Computed values

1. rocksalt TiN, Ag_Ti: RPBE (remark: not checked against measurements) isotropic principal value of the elastic dipole (positive if it expands the crystal) 11.0 eV
2. water-induced Si–Sn bond scission in aqueous Si(OH)3-SnH3 (a molecular model of SiGeSn), alt. to lowest path found, associative mechanism, pure H₂O, 3 additional explicit H₂O: PBE0-D3(BJ)/SMD//B3LYP-D4 (remark: this method missed its lab check) Gibbs energy barrier at 25 °C (largest rise from the reactants or any minimum reached first) 59.8 kJ/mol
3. product complex for the gas-phase ligand-exchange reaction MoO2Br2 + AlI3 → MoO2BrI + AlBrI2, calculated as a singlet: r2SCAN-D4//ωB97X-D3(BJ) (remark: not checked against measurements) enthalpy at 298 K relative to the separated reactants -90.9 kJ/mol
4. wurtzite-type AlN with lutetium substituted on 33.3% of the cation sites, (0001) film, εxx = εyy = 0%, single SQS cell (Al32Lu16N48): r2SCAN+rVV10 volume per cation site 24.26 Å³, c/a ratio 1.543, mean internal parameter u 0.3923, mean in-plane stress (positive if tensile) 0.0 GPa
5. fcc Ir (space group Fm-3m), Sn on Ir's site next to a vacancy of Ir, in the lowest form on its migration path: PBEsol (remark: this method missed its lab check) relaxation volume -0.4 Å³
6. YMgCu4 (space group F-43m): RPBE (remark: not checked against measurements) Fermi surface area summed over both spins 22.9 Å⁻², mean Fermi velocity 5.68 ×10⁵ m/s, density of states at the Fermi level 0.428 states/(eV atom)
7. Ge-Ge bond cleavage in GeH(GeH3)F-GeH3 (a cluster model of germanium) by OH⁻ in aqueous solution, 3 additional explicit H₂O, etchant at 1 mol L⁻¹, associative reaction path: r2SCAN-D4/SMD//B3LYP-D4 (remark: this method missed its lab check; no saddle was found, so a constrained structure stands in for it) Gibbs energy of the first transition state relative to the separated reactants (Ge-O forms, 25 °C) 28.9 kJ/mol, Gibbs energy of the second transition state relative to the separated reactants (Ge-Ge breaks, 25 °C) 62.8 kJ/mol
8. HfZrO4 (space group Pc), C_O, polar orthorhombic phase, Hf and Zr in alternate (001) planes, charge +3, spin 1/2, on the O site with 2 Hf and 2 Zr at a mean 2.19 Å, about C1 symmetry, nucleus: Hf with 6 O at 2.03 to 2.29 Å and 1 C at 2.26 Å, 2.26 Å from the atom with the most spin: r2SCAN on HSE06 geometries (remark: the isotropic part lacks core polarization) isotropic ¹⁷⁷Hf hyperfine coupling a 37.7 MHz, axial ¹⁷⁷Hf hyperfine coupling b (A∥ = a + 2b) 10.2 MHz
9. a free-standing (-111) film of 5 cation layers cut from monoclinic (P21/c) HfO2, with 1 HCl taken up on each face per 44 Å² cell: r2SCAN+rVV10 (remark: not checked against measurements; sensitive to the arrangement of H) magnitude of the difference between its faces' vacuum levels 0.00 eV, change in ionisation energy from the bare film (from the bulk band edge, mean of both faces) 0.11 eV
10. amorphous In-Ga-Zn-O (In:Ga:Zn = 1:2:1), Zn atom (neighbours O at 1.91, 1.94, 2.06 and 2.10 Å; nearest metal Zn at 2.77 Å; 3.77 Å from the defect) at interstitial H (charge +1; as a hydroxyl; nearest metals Ga at 2.5 Å, Ga at 2.5 Å, In at 2.6 Å, Ga at 2.9 Å and Ga at 3.3 Å): LAK ΔSCF on r2SCAN geometries (remark: not checked against measurements; a learned potential made the glass; without the cell's charged background, about 0.2 eV higher per unit of positive charge) core-level Zn 2p binding-energy shift (relative to its element's mean in the defect-free film) 0.29 eV
11. hydroxylated monoclinic ZrO2(-111), with 4.5 bridging OH per nm², carrying the product of O-H* + Ru(EtCp)2 → O-Ru(EtCp)* + EtCpH, reaction Ru(EtCp)* + H2 → RuH* + EtCpH, 1.33 nm² surface unit cell, gas-phase pressure of 10 Pa: transition-state theory on optB88-vdW//r2SCAN+rVV10 (remark: not checked against measurements; a lower path may exist; the precursor's own reaction is doubtful) Arrhenius activation energy of the reaction from the adsorbed state (250 °C) 1.21 eV, log10 of the rate constant of the reaction from the adsorbed state in s⁻¹ (250 °C) 1.3, log10 of the reverse rate constant in s⁻¹ (250 °C) 2.5, log10 of the forward rate per site in s⁻¹, ignoring the reverse reaction (250 °C) -8.7
12. 4H-SiC(0001), with one H on each top Si atom, after adsorbing 12.2 H per nm², 0.98 nm² surface cell: r2SCAN+rVV10 (remark: a rebuilt layer, which a real surface needn't reach; on the hexagonally stacked one of this polytype's two terraces) mean Bader charge before the modification (lifted surface Si bonded to 1 H of the added atoms) 2.87 e, mean Bader charge after the modification (lifted surface Si bonded to 1 H of the added atoms) 2.27 e, mean length of the intact back bonds to C before the modification (lifted surface Si bonded to 1 H of the added atoms) 1.879 Å, mean length of the intact back bonds to C after the modification (lifted surface Si bonded to 1 H of the added atoms) 1.880 Å